Simulation summary

Q: What does GGA-PBEsol give for the band of the bend of CH bonded to two C and Rh (mixed with the in-plane vibration of H bonded to three Rh; the 6th highest in wavenumber of 6 such; 5 modes per cell) at the reacting site before the step C5H5* + H* → CpH (earlier: CpH dissociates at a bond to H) on bare rhodium (111) substrate (cell area 1.0 nm²) (remark: such values missed their lab check in r2SCAN+rVV10)?
A: The intensity-weighted mean harmonic frequency is 782 cm^-1.

Q: What does rev-vdW-DF2 give for the band of the bend of OH bonded to two Ir (mixed with the bend of CH bonded to two C and Ru; the lower in wavenumber of 2 such; one mode per cell) at the reacting site after the step RuCp2 → C10H9Ru* + H* (RuCp2 dissociates at a C-H bond of a ring) on (2×2)-O/Ir(111), 0.25 ML in fcc hollow sites (cell area 1.0 nm²) (remark: such values missed their lab check in r2SCAN+rVV10; the product may have lower forms)?
A: The harmonic wavenumber is 768 cm^-1.

Task: estimate the rev-vdW-DF2 result for the band of the twist of SiH2 bonded to Cl and Ge (one mode per cell) at the reacting site after the step SiH3Cl(g) → SiH2Cl* + H* (at the two atoms of one dimer (bare Si and bare Ge)) on pristine Si(001)(2×1) (cell area 2.4 nm²) (remark: the product may have lower forms).
Answer: harmonic wavenumber 648 cm^-1

Task: estimate the rev-vdW-DF2 result for the band of the antisymmetric N-H stretch of NH2 bonded to Hf (3 modes per cell) at the reacting site before the step N-H* + N-Hf(NH2)3* → (N)2Hf(NH2)2* + NH3 (earlier: HfCl4 binds at N-H and loses Cl as HCl, then NH3 replaces the grafted group's Cl with NH2, releasing HCl (three times)) on β-Si3N4(0001) with 6.0 NH2 and 6.0 NH per nm² (1.5 nm² cell) (remark: such values missed their lab check in r2SCAN+rVV10).
Answer: intensity-weighted mean harmonic frequency 3455 cm^-1

Task: estimate the r2SCAN+rVV10 result for the band of the O-H stretch of OH bonded to Hf (one mode per cell) at the reacting site before the step O-H* + MoO2Cl2 → O-MoO2Cl* + HCl on amorphous HfO2 surface carrying 6.7 × 10¹⁴ OH/cm² (cell area 1.2 nm²) (remark: such values missed their lab check in r2SCAN+rVV10; one small patch, and a learned potential made the glass).
Answer: harmonic wavenumber 3841 cm^-1, Morse estimate of the anharmonic vibrational wave number 3654 cm^-1 and harmonic frequency ω of the deuterated analog (D for H) 2797 cm^-1

Q: What does GGA-PBEsol give for the band of the O-H stretch of OH bonded to Hf (the 2nd highest in wavenumber of 3 such; one mode per cell) at the reacting site before the step Hf-O-H* + InMe3 → Hf-O-InMe2* + CH4 (earlier: HfCl4 binds at O-H and loses Cl as HCl, then H2O replaces the grafted group's Cl with OH, releasing HCl (three times)) on α-cristobalite SiO2(101) with 4.9 single silanols per nm² (1.6 nm² cell) (remark: such values missed their lab check in r2SCAN+rVV10)?
A: The harmonic wavenumber is 3752 cm^-1.

Q: What does r2SCAN+rVV10 give for the band of the symmetric Ru-C stretch of CH bonded to two C and Ru (one mode per cell) at the reacting site after the step RuCp2 → C10H9Ru* + H* (RuCp2 dissociates at a C-H bond of a ring) on Ru(0001), with a quarter layer of O in hcp hollows (2×2) (1.0 nm² cell) (remark: such values missed their lab check in r2SCAN+rVV10; the product may have lower forms)?
A: The harmonic wavenumber is 342 cm^-1 and the harmonic frequency ω of the deuterated analog (D for H) is 322 cm^-1.

Q: What does RPBE at r2SCAN's lattice give for H_i-H_i in indium phosphide (charge 0, D2d symmetry, local vibrational mode: the 2nd highest of 3, mainly a rattling of the whole H2 molecule, 2-fold degenerate)?
A: The ω_harm (64-site cell, 1 k-point) is 684 cm^-1.